- HgIn2O4 (space group Fd-3m): r2SCAN smallest principal value of the conduction-band effective mass tensor 0.14 mₑ, m*_e along the heaviest axis 0.14 mₑ, energy separation to the next conduction band at the CBM 3.04 eV, closest approach in energy of the next band to the lowest conduction band in the vicinity of the CBM 2.96 eV, energy separation between the CBM and the opposite-spin conduction band edge 0.00 eV, hole effective mass in the lightest direction 3.99 mₑ
- NP-LaPdSn, (210) facet: PBEsol WF 3.35 eV
- monoclinic Zr₃Ta₂C₅ (space group C2/m): r2SCAN ΔE_f -0.92 eV/atom
- monoclinic Y₆N₅F (space group C2/m): r2SCAN ρ 5.86 g/cm^3, energy above the convex hull of competing phases 17 meV/atom, E_coh per atom 6.24 eV/atom, density of states at the Fermi energy 0.21 per eV per atom
- melilite-type Ba₂ZnGe₂O₇: r²SCAN+U compression modulus 84 GPa
- chalcopyrite CaGeN₂: r²SCAN+rVV10 net magnetic moment μ 0.00 μ_B/atom
- tetragonal SrSmCoO₄ (space group I4mm): HSE06 with independent particles HSE06 Abbe number 17.3, electronic dielectric constant ε_∞ (HSE06, IPA) 4.51, HSE06 absorption coefficient at 193 nm 30.03 per μm
- orthorhombic Al₄SiC₄ (space group Pnma), (001) facet: r2SCAN surface formation energy 1.95 J/m2
- cubic ordered Mg₀.₂₅Hg₀.₇₅Te (space group P4̄3m): HSEsol ΔE_f -0.45 eV/atom
- hexagonal MnTa₃S₆ (space group P6₃22): r²SCAN+rVV10 net magnetic moment μ 0.43 μ_B/atom
- monoclinic Ga₄SnO₈ (space group C2/m): r²SCANh theoretical minimum direct band gap 3.94 eV, theoretical band gap with SOC 3.91 eV, ρ 5.87 g/cm^3, energy above the convex hull of competing phases 10 meV/atom
- trigonal CaMgZnP₂ (space group P3m1), temperature: 300, mass of: Zn, mass: 24.3: Boltzmann equation in r²SCAN+rVV10, with Zn's mass set to 24.3 relative coherence contribution to the lattice thermal conductivity at 300 K (BTE, r2SCAN, one element's mass changed) 2.21 %, four-phonon contribution to the total scattering rate of heat-carrying phonons at 300 K with one element's mass modified (BTE, r2SCAN) 6.1 %, phonon mean free path at 50% cumulative lattice thermal conductivity at 300 K (BTE, r2SCAN, one element's mass changed) 26.7 nm, lattice thermal conductivity along the a axis at 300 K from the Boltzmann transport equation in r2SCAN with the atomic mass of one element changed 8.04 W m-1 K-1, κ_L along b at 300 K (r2SCAN, phonon BTE, modified mass for one element) 8.04 W m-1 K-1, κ_L along c at 300 K (r2SCAN BTE, mass of one atomic species changed) 6.71 W m-1 K-1
- CaPbTe2 (space group R-3m): r²SCAN+rVV10 shear modulus G 25 GPa, modulus of elasticity in tension 64 GPa
- rhombohedral Y₄Bi₃Te (space group R3̄m): r²SCAN+rVV10 ρ 7.51 g/cm^3, energy above the convex hull of competing phases 11 meV/atom, E_coh per atom 4.69 eV/atom, density of states at the Fermi energy 0.25 per eV per atom
- CaLaN4 (space group C2): r2SCAN shear modulus G 35 GPa, modulus of elasticity in tension 93 GPa
- cubic Y₃SnN (space group Pm3̄m): r²SCAN, for the best-conducting or the mean polarisation energy ħω_pl of the lowest plasma resonance (highest-conductivity or mean polarisation) 0.79 eV
- triclinic TiTaSbO₆ (space group P1̄), gap: G0W0, wavelength: 365, pitch: 164, height: 292: Meep, on r²SCAN with the gap of G0W0 from r²SCAN flat-lens zone efficiency at λ = 365 nm 84.5 %
- tetragonal Na₃PaO₄ (space group I4/mmm): HSE06 theoretical E_gap 5.12 eV
- orthorhombic CaRh₂O₄ (space group Pnma): r2SCAN net magnetic moment μ 0.00 μ_B/atom
- hexagonal In₂Bi (space group P6₃/mmc), (112̄0) facet: r²SCAN+rVV10 WF 4.00 eV
- tetragonal Nb₃Al₂ (space group P4/mbm): linear response in r²SCAN λ_e-ph 0.20
- In4Sb3P (space group P-43m): r²SCAN+rVV10 Debye sound velocity 2.32 km/s, maximum sound velocity over all directions 4.09 km/s, minimum sound velocity over all directions 1.71 km/s, Z_ac (polycrystalline) 21.3 MRayl, κ_min (Cahill, 300 K) 0.43 W m-1 K-1
- orthorhombic MgFeO₄ (space group Cmcm): r2SCAN ΔE_f -1.59 eV/atom
- monoclinic Ti₂Si₂O₇ (space group C2/m): r²SCAN, quasi-harmonic to first order direction-averaged linear expansion coefficient α_L(300 K) computed with the r2SCAN functional 3.5 10⁻⁶/K, r²SCAN mean coefficient of linear thermal expansion (CLTE) between 300 and 1000 K 4.8 10⁻⁶/K, mode-averaged Grüneisen parameter at 300 K calculated with the r²SCAN functional 0.67, isochoric temperature derivative of pressure at 300 K from r2SCAN 1.66 MPa/K